First-principles data

compound & space group & functional & result \\
\hline
trigonal Ba$_{3}$HfTi$_{2}$O$_{9}$ & P-3m1, no. 164 & SevenNet-0 (machine-learned potential) & stiffness matrix element C44 93.70 GPa; ν$_{H}$ 0.249; aggregate compressional wave velocity V$_{P}$ 6.568 km/s; transverse sound velocity v$_{t}$ of the polycrystalline aggregate 3.798 km/s; Debye temperature from elastic constants 525.0 K \\
Ag2AlGaS4 & I-4 & PET-OMAD-S (machine-learned potential) & stiffness matrix element C44 21.89 GPa; ν$_{H}$ 0.373; aggregate compressional wave velocity V$_{P}$ 4.669 km/s; transverse sound velocity v$_{t}$ of the polycrystalline aggregate 2.100 km/s; Debye temperature from elastic constants 256.3 K \\
tetragonal Mg$_{2}$CdZnTe$_{4}$ & P-42m, no. 111 & SevenNet-0 (machine-learned potential) & stiffness matrix element C44 14.46 GPa; ν$_{H}$ 0.361; aggregate compressional wave velocity V$_{P}$ 3.341 km/s; transverse sound velocity v$_{t}$ of the polycrystalline aggregate 1.560 km/s; Debye temperature from elastic constants 162.1 K \\
tetragonal In$_{2}$GaAsSb$_{2}$ & I-4m2, no. 119 & DFT-LDA & stiffness matrix element C44 35.40 GPa; ν$_{H}$ 0.281; hardness (Vickers, empirical estimate) 4.124 GPa; aggregate compressional wave velocity V$_{P}$ 3.942 km/s; transverse sound velocity v$_{t}$ of the polycrystalline aggregate 2.177 km/s; Debye temperature from elastic constants 233.3 K \\
Sc2BiSe & R-3m & PET-MAD-S 1.6 (machine-learned potential) & stiffness matrix element C44 54.31 GPa; ν$_{H}$ 0.247; aggregate compressional wave velocity V$_{P}$ 4.135 km/s; transverse sound velocity v$_{t}$ of the polycrystalline aggregate 2.397 km/s; Debye temperature from elastic constants 276.6 K \\
Ca2Pd3Au & R-3m & PET-OMat-S (machine-learned potential) & stiffness matrix element C44 34.49 GPa; ν$_{H}$ 0.314; aggregate compressional wave velocity V$_{P}$ 4.117 km/s; transverse sound velocity v$_{t}$ of the polycrystalline aggregate 2.143 km/s; Debye temperature from elastic constants 263.5 K \\
tetragonal AgHg$_{2}$AlSe$_{4}$ & I-42m, no. 121 & GGA-PBEsol & stiffness matrix element C44 22.64 GPa; ν$_{H}$ 0.369; aggregate compressional wave velocity V$_{P}$ 3.399 km/s; transverse sound velocity v$_{t}$ of the polycrystalline aggregate 1.550 km/s; Debye temperature from elastic constants 174.7 K \\
tetragonal In$_{3}$Ga$_{2}$AlP$_{6}$ & P-4m2, no. 115 & GFN1-xTB (tight binding) & stiffness matrix element C44 40.04 GPa; ν$_{H}$ 0.313; hardness (Vickers, empirical estimate) 4.640 GPa; aggregate compressional wave velocity V$_{P}$ 5.291 km/s; transverse sound velocity v$_{t}$ of the polycrystalline aggregate 2.760 km/s; Debye temperature from elastic constants 319.2 K \\
MoSi2-type FeAl$_{2}$ & I4/mmm, no. 139 & PET-OMAD-S (machine-learned potential) & stiffness matrix element C44 148.4 GPa; highest Γ-point phonon frequency of the simulation cell 449.4 cm^-1; ν$_{H}$ 0.236; aggregate compressional wave velocity V$_{P}$ 7.477 km/s; transverse sound velocity v$_{t}$ of the polycrystalline aggregate 4.392 km/s; Debye temperature from elastic constants 625.5 K \\
tetragonal BeHg$_{3}$Te$_{4}$ & I-42m, no. 121 & GGA-PBEsol & stiffness matrix element C44 25.14 GPa; ν$_{H}$ 0.325; aggregate compressional wave velocity V$_{P}$ 3.048 km/s; transverse sound velocity v$_{t}$ of the polycrystalline aggregate 1.552 km/s; Debye temperature from elastic constants 165.1 K \\
tetragonal LaSi$_{2}$TaO$_{8}$ & I-4m2, no. 119 & PET-OMAD-S (machine-learned potential) & stiffness matrix element C44 50.05 GPa; ν$_{H}$ 0.337; aggregate compressional wave velocity V$_{P}$ 6.966 km/s; transverse sound velocity v$_{t}$ of the polycrystalline aggregate 3.452 km/s; Debye temperature from elastic constants 506.0 K \\
tetragonal ordered In$_{0.6}$Ga$_{0.4}$N & I-4m2, no. 119 & GGA-PBEsol & stiffness matrix element C44 96.53 GPa; ν$_{H}$ 0.306; hardness (Vickers, empirical estimate) 10.29 GPa; aggregate compressional wave velocity V$_{P}$ 6.035 km/s; transverse sound velocity v$_{t}$ of the polycrystalline aggregate 3.188 km/s; Debye temperature from elastic constants 443.2 K \\
ZrAg3 & P63/mmc & EAM (force field) & stiffness matrix element C44 19.39 GPa; ν$_{H}$ 0.410 \\
tetragonal CdSn$_{3}$Te$_{4}$ & P4/mmm, no. 123 & PET-OMat-S (machine-learned potential) & stiffness matrix element C44 12.43 GPa; ν$_{H}$ 0.284; aggregate compressional wave velocity V$_{P}$ 3.254 km/s; transverse sound velocity v$_{t}$ of the polycrystalline aggregate 1.788 km/s; Debye temperature from elastic constants 187.2 K \\
L12 NbZn$_{3}$ & - & GGA-PBEsol & stiffness matrix element C44 102.5 GPa; ν$_{H}$ 0.258; aggregate compressional wave velocity V$_{P}$ 5.538 km/s; transverse sound velocity v$_{t}$ of the polycrystalline aggregate 3.163 km/s; Debye temperature from elastic constants 429.1 K \\
trigonal TiSi$_{2}$C$_{3}$ & P3m1, no. 156 & MACE-MPA-0 (machine-learned potential) & stiffness matrix element C44 80.96 GPa; ν$_{H}$ 0.276 \\
YLiSe2 & P-3m1 & PET-OMat-S+D3(BJ) (machine-learned potential) & stiffness matrix element C44 23.36 GPa; ν$_{H}$ 0.226; aggregate compressional wave velocity V$_{P}$ 4.192 km/s; transverse sound velocity v$_{t}$ of the polycrystalline aggregate 2.496 km/s; Debye temperature from elastic constants 293.0 K \\
Mn3Co4Ge2 & P-3m1 & PET-OMat-S (machine-learned potential) & stiffness matrix element C44 66.16 GPa; ν$_{H}$ 0.300; aggregate compressional wave velocity V$_{P}$ 5.548 km/s; transverse sound velocity v$_{t}$ of the polycrystalline aggregate 2.967 km/s; Debye temperature from elastic constants 432.6 K \\
SrPd2Au & R-3m & PET-OMAD-S (machine-learned potential) & stiffness matrix element C44 8.99 GPa; ν$_{H}$ 0.309 \\
tetragonal YGaAl$_{2}$N$_{4}$ & P-42m, no. 111 & PET-MAD-S 1.6 (machine-learned potential) & stiffness matrix element C44 92.73 GPa; ν$_{H}$ 0.318; aggregate compressional wave velocity V$_{P}$ 7.705 km/s; transverse sound velocity v$_{t}$ of the polycrystalline aggregate 3.978 km/s; Debye temperature from elastic constants 572.6 K \\
TbCuP2 & I-4m2 & PET-OMat-S (machine-learned potential) & stiffness matrix element C44 65.95 GPa; ν$_{H}$ 0.241; aggregate compressional wave velocity V$_{P}$ 5.245 km/s; transverse sound velocity v$_{t}$ of the polycrystalline aggregate 3.062 km/s; Debye temperature from elastic constants 387.0 K \\
rhombohedral SrAu$_{2}$In & R-3m, no. 166 & SevenNet-0 (machine-learned potential) & stiffness matrix element C44 15.10 GPa; ν$_{H}$ 0.366; aggregate compressional wave velocity V$_{P}$ 2.701 km/s; transverse sound velocity v$_{t}$ of the polycrystalline aggregate 1.242 km/s; Debye temperature from elastic constants 140.2 K \\
rhombohedral Ta$_{2}$W$_{4}$Ru & R-3m, no. 166 & PET-OMat-S (machine-learned potential) & stiffness matrix element C44 120.2 GPa; ν$_{H}$ 0.310; aggregate compressional wave velocity V$_{P}$ 4.904 km/s; transverse sound velocity v$_{t}$ of the polycrystalline aggregate 2.571 km/s; Debye temperature from elastic constants 337.1 K \\
trigonal SrGaP & P3m1, no. 156 & PET-OMAD-S (machine-learned potential) & stiffness matrix element C44 40.13 GPa; ν$_{H}$ 0.260; aggregate compressional wave velocity V$_{P}$ 4.280 km/s; transverse sound velocity v$_{t}$ of the polycrystalline aggregate 2.437 km/s; Debye temperature from elastic constants 281.4 K \\
HfTiAg2 & P4mm & MACE-MPA-0 (machine-learned potential) & stiffness matrix element C44 83.60 GPa; ν$_{H}$ 0.327; aggregate compressional wave velocity V$_{P}$ 4.404 km/s; transverse sound velocity v$_{t}$ of the polycrystalline aggregate 2.231 km/s; Debye temperature from elastic constants 282.3 K \\
Ba3In2Zn & P4/mmm & HSE06 hybrid DFT & stiffness matrix element C44 19.72 GPa; ν$_{H}$ 0.249; aggregate compressional wave velocity V$_{P}$ 2.737 km/s; transverse sound velocity v$_{t}$ of the polycrystalline aggregate 1.582 km/s; Debye temperature from elastic constants 155.6 K \\
cubic Fr$_{2}$TlInCl$_{6}$ & Fm-3m, no. 225 & GGA-PBEsol & stiffness matrix element C44 3.95 GPa; ν$_{H}$ 0.341; aggregate compressional wave velocity V$_{P}$ 2.559 km/s; transverse sound velocity v$_{t}$ of the polycrystalline aggregate 1.256 km/s; Debye temperature from elastic constants 130.6 K \\
rhombohedral Nb$_{3}$Mo$_{3}$CuAl & R3, no. 146 & MACE-MPA-0 (machine-learned potential) & stiffness matrix element C44 112.3 GPa; ν$_{H}$ 0.299; aggregate compressional wave velocity V$_{P}$ 5.932 km/s; transverse sound velocity v$_{t}$ of the polycrystalline aggregate 3.176 km/s; Debye temperature from elastic constants 418.5 K \\
LiSnP & P3m1 & vdW-DF-C09 & stiffness matrix element C44 6.21 GPa; ν$_{H}$ 0.295; aggregate compressional wave velocity V$_{P}$ 3.521 km/s; transverse sound velocity v$_{t}$ of the polycrystalline aggregate 1.898 km/s; Debye temperature from elastic constants 223.6 K \\
tetragonal Ni$_{2}$PtCo & P4/mmm, no. 123 & EAM (force field) & stiffness matrix element C44 96.61 GPa; ν$_{H}$ 0.359; aggregate compressional wave velocity V$_{P}$ 4.655 km/s; transverse sound velocity v$_{t}$ of the polycrystalline aggregate 2.184 km/s; Debye temperature from elastic constants 323.5 K \\
tetragonal Sr$_{2}$H$_{2}$BrI & P4mm, no. 99 & PET-MAD-S 1.6+D3(BJ) (machine-learned potential) & stiffness matrix element C44 22.59 GPa; ν$_{H}$ 0.228; aggregate compressional wave velocity V$_{P}$ 3.553 km/s; transverse sound velocity v$_{t}$ of the polycrystalline aggregate 2.111 km/s; Debye temperature from elastic constants 242.8 K \\
tetragonal CaMgLi & I4mm, no. 107 & PET-OMat-S (machine-learned potential) & stiffness matrix element C44 12.60 GPa; ν$_{H}$ 0.279; aggregate compressional wave velocity V$_{P}$ 4.845 km/s; transverse sound velocity v$_{t}$ of the polycrystalline aggregate 2.682 km/s; Debye temperature from elastic constants 294.9 K \\